DFT results

- Mo (Im-3m), +1.6% biaxial strain in the (111) plane: DFT-PBEsol resistivity–mean free path product in the basal plane 5.987 10⁻¹⁶ Ω m², c-axis resistivity–mean free path product 6.040 10⁻¹⁶ Ω m², average in-plane stress (σ$_{xx}$ + σ$_{yy}$)/2 (tensile > 0) 6.809 GPa